Q: What does r2SCAN+rVV10 give for As3 Sb1 Th3 [No. 129]?
A: The heat of formation is -1.42 eV atom⁻¹.

Task: estimate the r²SCAN result for B1 N5 Si3 [No. 143].
Answer: heat of formation -1.24 eV atom⁻¹

Task: estimate the r²SCAN result for Co3 Pd2 V1 [No. 189].
Answer: heat of formation 0.00 eV atom⁻¹

Task: estimate the r²SCAN result for B1 Ga2 [No. 2].
Answer: heat of formation 0.09 eV atom⁻¹

Q: What does r²SCAN give for C8 Mn1 Ta7 [No. 225]?
A: The heat of formation is -0.55 eV atom⁻¹.

Task: estimate the r2SCAN+rVV10 result for Pd2 S1 [No. 220].
Answer: heat of formation -0.29 eV atom⁻¹

Task: estimate the r²SCAN result for O5 Sc3 [No. 12].
Answer: heat of formation -3.50 eV atom⁻¹

Task: estimate the r²SCAN result for CuTa2O6 [P21/c].
Answer: heat of formation -2.55 eV atom⁻¹

Task: estimate the r²SCAN result for Ba3 O7 Ru2 [No. 139].
Answer: heat of formation -2.19 eV atom⁻¹

Task: estimate the r2SCAN+rVV10 result for Bi1 C1 [No. 3].
Answer: heat of formation 0.02 eV atom⁻¹

Q: What does r2SCAN+U+rVV10 give for Cu4PtO5 [P42/m]?
A: The heat of formation is -0.78 eV atom⁻¹.

Task: estimate the r²SCAN result for CsK6NaGe4Si4 [Pbca].
Answer: heat of formation -0.23 eV atom⁻¹

Q: What does r2SCAN+rVV10 give for Ag3 Co3 Sb4 [No. 220]?
A: The heat of formation is 0.26 eV atom⁻¹.

Task: estimate the r²SCAN result for Ga4 O8 Pd1 [No. 12].
Answer: heat of formation -1.70 eV atom⁻¹

Q: What does r²SCAN give for Co2Si3O8 [I212121]?
A: The heat of formation is -2.39 eV atom⁻¹.

Q: What does r2SCAN+U give for Co1 O4 Ru2 [No. 227]?
A: The heat of formation is -1.08 eV atom⁻¹.

Q: What does r2SCAN+rVV10 give for Mo1 N1 P1 Se3 [No. 2]?
A: The heat of formation is -0.44 eV atom⁻¹.

Q: What does r2SCAN+rVV10 give for Al1 H4 N1 Na4 [No. 44]?
A: The heat of formation is -0.38 eV atom⁻¹.

Q: What does r²SCAN give for Fe1 In1 Rh2 [No. 225]?
A: The heat of formation is -0.36 eV atom⁻¹.

Task: estimate the r²SCAN result for Ge1 O3 Pd1 [No. 15] (spin-paired calculation).
Answer: heat of formation -1.18 eV atom⁻¹

Task: estimate the r2SCAN+U result for Na2Ni3Cl8 [R-3m].
Answer: heat of formation -1.34 eV atom⁻¹

Q: What does r²SCAN give for Ca1 Fe1 In3 O4 [No. 59]?
A: The heat of formation is -1.54 eV atom⁻¹.

Task: estimate the r²SCAN result for O4 Ta1 W1 [No. 109].
Answer: heat of formation -2.44 eV atom⁻¹

Q: What does r²SCAN give for Cu1 Ga1 O3 [No. 73]?
A: The heat of formation is -1.28 eV atom⁻¹.

Q: What does r2SCAN+rVV10 give for O4 Pb2 Sb1 Tl1 [No. 31]?
A: The heat of formation is -1.25 eV atom⁻¹.

Task: estimate the r2SCAN+U result for Co1 O6 Ru1 Zr1 [No. 14].
Answer: heat of formation -1.97 eV atom⁻¹

Q: What does r²SCAN give for La3 Mo1 O6 [No. 2]?
A: The heat of formation is -3.23 eV atom⁻¹.

Q: What does r2SCAN+rVV10 give for In2 O5 Sn1 [No. 2]?
A: The heat of formation is -1.88 eV atom⁻¹.

Q: What does r²SCAN give for I2 Zn1 [No. 115]?
A: The heat of formation is -0.70 eV atom⁻¹.
In experiments on I2 Zn1 (ZnCl2 type), the formation enthalpy is -208 kJ/mol.

Task: estimate the r2SCAN+rVV10 result for LaYNi2Te5 [P1].
Answer: heat of formation -1.03 eV atom⁻¹

Task: estimate the r²SCAN result for Ge3 Mg1 Mn4 [No. 65].
Answer: heat of formation -0.08 eV atom⁻¹

Q: What does r²SCAN give for C1 S2 V3 [No. 166]?
A: The heat of formation is -0.94 eV atom⁻¹.